We ran DFT (r2SCAN) on SrPd2Zn9 (space group I41/amd) and found that its density is 7.57 g/cm³, its energy above competing phases is 6 meV/atom, its cohesive energy is 2.29 eV/atom and its states at Fermi level is 0.49 per eV per atom.
When Ni3B (trinickel boride) (space group Pnma) is calculated with DFT (r2SCAN), the density is 8.48 g/cm³, the energy above competing phases is -13 meV/atom, the cohesive energy is 5.28 eV/atom and the states at Fermi level is 0.65 per eV per atom. As measured, it has a density of 8.17 g/cm³ (298 K).
When Mo1 Ta2 Ti1 (space group F-43m) is calculated with DFT (r2SCAN), the density is 12.38 g/cm³, the energy above competing phases is 128 meV/atom, the cohesive energy is 6.55 eV/atom and the states at Fermi level is 1.48 per eV per atom.
We ran rev-vdW-DF2 on Bi2 Cl1 Lu1 O4 (space group P4/mmm) and found that its density is 8.72 g/cm³ and its energy above competing phases is -45 meV/atom.
We ran r²SCAN+D4 on Cd(H2PO2)2 (cadmium hypophosphite) (space group C2/c) and found that its density is 3.10 g/cm³ and its energy above competing phases is 47 meV/atom.
We ran DFT (r2SCAN) on Ba4 Bi3 Lu3 O18 Sr2 (space group Cm) and found that its density is 7.88 g/cm³, its energy above competing phases is 11 meV/atom and its cohesive energy is 5.42 eV/atom.
We ran r²SCAN+rVV10 on CaSnAs (space group P4/nmm) and found that its density is 4.84 g/cm³, its energy above competing phases is -13 meV/atom, its cohesive energy is 3.79 eV/atom and its states at Fermi level is 0.24 per eV per atom.
We ran r²SCAN+rVV10 on Pt3 Si4 Sr2 Zn1 (space group P-4m2) and found that its density is 8.55 g/cm³, its energy above competing phases is 2 meV/atom, its cohesive energy is 5.16 eV/atom and its states at Fermi level is 0.36 per eV per atom.
We ran r²SCAN+rVV10 on Cd1 Mg4 Se5 (space group P3m1) and found that its density is 3.78 g/cm³, its energy above competing phases is 17 meV/atom and its cohesive energy is 3.52 eV/atom.
We ran DFT (r2SCAN) on B2 Co1 Fe4 P1 (space group I4/mcm) and found that its density is 7.36 g/cm³, its energy above competing phases is 59 meV/atom, its cohesive energy is 5.15 eV/atom and its states at Fermi level is 0.80 per eV per atom.
We ran DFT (r2SCAN) on Ca1 Ga4 Pt1 (space group Cmcm) and found that its density is 7.70 g/cm³, its energy above competing phases is 34 meV/atom, its cohesive energy is 3.80 eV/atom and its states at Fermi level is 0.28 per eV per atom.
When In1 Ti2 (space group I4/mmm) is calculated with DFT (r2SCAN), the density is 6.28 g/cm³, the energy above competing phases is -9 meV/atom, the cohesive energy is 4.15 eV/atom and the states at Fermi level is 0.63 per eV per atom.
When Ag2MgSiTe4 (space group I-42m) is calculated with DFT (r2SCAN), the density is 5.16 g/cm³, the energy above competing phases is 18 meV/atom and the cohesive energy is 2.98 eV/atom.
When Ga1 Ge2 Y2 (space group Immm) is calculated with optB86b-vdW, the density is 6.12 g/cm³, the energy above competing phases is 39 meV/atom and the states at Fermi level is 0.49 per eV per atom.
When Ca2 Tb3 Te6 (space group C2/m) is calculated with r²SCAN+rVV10, the density is 6.11 g/cm³, the energy above competing phases is 6 meV/atom and the states at Fermi level is 0.26 per eV per atom.
We ran DFT (r2SCAN) on Fe5 O16 P4 (space group P-1) and found that its density is 3.62 g/cm³, its energy above competing phases is 1 meV/atom and its cohesive energy is 5.36 eV/atom.
We ran DFT (r2SCAN) on Co1 Ni7 (space group Fm-3m) and found that its density is 9.23 g/cm³, its energy above competing phases is 11 meV/atom, its cohesive energy is 4.66 eV/atom and its states at Fermi level is 1.00 per eV per atom.
When Mg2GaSbN4 (space group Pc) is calculated with r²SCAN+rVV10, the density is 4.80 g/cm³, the energy above competing phases is 7 meV/atom and the cohesive energy is 4.21 eV/atom.
We ran r²SCAN+U on BaCo2(AsO4)2 (BCAO) (space group P-3) and found that its density is 4.06 g/cm³ and its energy above competing phases is 52 meV/atom.
We ran DFT (r2SCAN) on Sc3 Se2 Te2 (space group C2/m) and found that its density is 5.10 g/cm³, its energy above competing phases is 19 meV/atom and its states at Fermi level is 0.33 per eV per atom.
We ran DFT (r2SCAN) on NaBS2 (space group R-3c) and found that its density is 1.99 g/cm³, its energy above competing phases is 3 meV/atom and its cohesive energy is 4.20 eV/atom.
We ran r²SCAN+rVV10 on TlYTe2 (space group R-3m) and found that its density is 6.68 g/cm³, its energy above competing phases is -53 meV/atom and its cohesive energy is 4.17 eV/atom. In the lab, TlYTe2 (R-3m) shows a density of 6.49 g/cm³ (α-NaFeO2 type, X-ray density).
When Hg2 S3 Zn1 (space group Cmc2_1) is calculated with DFT (r2SCAN), the density is 6.60 g/cm³, the energy above competing phases is 28 meV/atom and the cohesive energy is 2.32 eV/atom.
We ran r²SCAN+U on Ba8Y4CuW3O24 (space group I4/mmm) and found that its density is 6.80 g/cm³ and its energy above competing phases is 19 meV/atom.